First-principles data

| Compound | Case | Functional | Remark | Result |
|---|---|---|---|---|
| Mg-doped GaAlAs$_2$ (P-4m2, 1.4×10²¹ cm⁻³, 12.5% of Ga sites substituted) | ordered alloy, periodic array of neutral dopants, at the undoped r2SCAN lattice, no spin-orbit coupling | r²SCAN | the same calculation in HSE06 missed its lab check | calculated change in the band gap (undoped host with as many holes in jellium) 0.026 eV; rise of the absorption edge (undoped host with as many holes in jellium) 0.409 eV; optical effective mass (undoped host with as many holes in jellium) 0.514 m_e; unscreened plasma energy (undoped host with as many holes in jellium) 1.92 eV |
| I-substituted CdTe (F-43m, 1.56% I occupancy on the Te site, 2.3×10²⁰ cm⁻³) | periodic array of neutral dopants, at the undoped r2SCAN+rVV10 lattice, no spin-orbit coupling | LAK on r2SCAN geometries | the same calculation in HSE06 missed its lab check | calculated change in the band gap (undoped host with as many electrons in jellium) -0.002 eV; rise of the absorption edge (undoped host with as many electrons in jellium) 0.818 eV; optical effective mass (undoped host with as many electrons in jellium) 0.276 m_e; unscreened plasma energy (undoped host with as many electrons in jellium) 1.06 eV |
| cubic BN (F-43m) with Be/(Be+B) = 3.12% (2.7×10²¹ cm⁻³) | periodic array of neutral dopants, at the undoped r2SCAN lattice, no spin-orbit coupling | HSE06 on r2SCAN geometries | this method missed its lab check | calculated change in the band gap (undoped host with as many holes in jellium) -0.022 eV; optical effective mass (undoped host with as many holes in jellium) 0.692 m_e; unscreened plasma energy (undoped host with as many holes in jellium) 2.30 eV |
| MgZnO2 (Pmc21) with Si on 12.5% of the Mg sites (2.6×10²¹ cm⁻³) | ordered alloy, periodic array of neutral dopants, at the undoped r2SCAN lattice, no spin-orbit coupling | LAK on r2SCAN geometries | the same calculation in HSE06 missed its lab check | calculated change in the band gap (undoped host with as many electrons in jellium) -0.077 eV; rise of the absorption edge (undoped host with as many electrons in jellium) 2.154 eV; optical effective mass (undoped host with as many electrons in jellium) 0.729 m_e; unscreened plasma energy (undoped host with as many electrons in jellium) 3.17 eV |